First-principles data

- RbMnSb (space group P4/nmm), on the lattice of RbMnBi: r²SCAN net spin moment 1.7 μ_B/atom
- C20H14S2 (space group P21/c): LDA computed bandgap 1.2 eV
- YbNi2As2 (space group I4/mmm), +2% (100) biaxial strain: r²SCAN (remark: doubtful) c 10.10 Å
- rhombohedral KNbO3 (space group R3m), -4.5% biaxial strain in the (11-20) plane: HSE06 electron effective mass m* 0.46 m0
- TaWIrCo5 (space group Amm2): PET-OMat-S (machine-learned potential) B_0 253 GPa
- Mn2Ge (space group P63/mmc), uniaxial strain ε = -2% along [0001]: mBEEF (remark: doubtful) volume 13 A^3/atom
- SnO (space group P63mc), fixed PbO cell: GLLB-SC computed bandgap 2.6 eV [experiment: unstrained SnO (P4/nmm): band gap 0.7 eV (indirect, approximate)]
- AlGaSSe2 (space group Imm2): PBEsol0 (remark: doubtful: it includes the strain energy of another functional's geometry) ΔE relative to the Pmm2 configuration 0.574 meV per atom
- Ga4AlN2As3 (space group R3m): PET-OMat-S (machine-learned potential) heat of formation -0.2 eV/atom
- PtC2O4 (space group P21/c): mTASK median of the optical transition energies 8.650 eV
- Hf6ScGaN (space group P3m1): PET-OMat-S (machine-learned potential) (remark: without LO-TO splitting) highest-frequency Γ mode without LO–TO splitting 489 cm^-1
- CuInSe2 (space group Ima2), Ima2-ordered: optB88-vdW (remark: doubtful: it includes the strain energy of another functional's geometry) ΔE relative to the P-4m2 configuration 24.98 meV per atom
- wolframite-type MnMoO4 (space group P2/c): r²SCAN (remark: not the ground state) ρ 5.284 g/cm3, average nearest-neighbour interatomic distance 1.873 Å, cell parameter a 4.757 Å, b 5.731 Å, c 4.955 Å, lattice angle β of the conventional cell 90.58 degrees [experiment: MnMoO4 (α, C2/m): density 4.05 g/cm³ (297 K, pycnometry)]
- CaCu4As2 (space group P42/mnm), on the lattice of CaCu4P2: HSE06 computed bandgap 0.0 eV
- C28H12F4N4O2S2 (space group P-1), at 1 GPa: PBEsol+D3 (remark: doubtful: the gap is so narrow that the bands may be inverted) electron effective mass m* 1.92 m0
- In2Si2S5O (space group Cm): HSE06 heat of formation -0.8 eV/atom
- Ti2Fe2In (space group P4/mbm): PET-OMat-S (machine-learned potential) B_0 124 GPa
- Zr10NbW (space group P-1): HSE12s computed bandgap 0.0 eV
- SiS2 (space group C2/m): PBEsol B_0 69 GPa
- ScAl2CNO (space group R-3m): PBEsol (remark: doubtful: the gap is so narrow that the bands may be inverted) electron effective mass m* 0.59 m0
- Pt4GeS4Se (space group R3m): r²SCAN near-Fermi-level density of states (DOS, window half-width ≈ 0.2 eV) 0.481 states/eV per atom
- Ni2TaAl (space group P4/mmm): PET-OMat-S (machine-learned potential) heat of formation -0.4 eV/atom
- Ca2V2S3O3 (space group Fmm2): GAM (remark: not the ground state; doubtful: it includes the strain energy of another functional's geometry) heat of formation -1.5 eV/atom
- TiPtAl (space group P63/mmc): r²SCAN volume 15 A^3/atom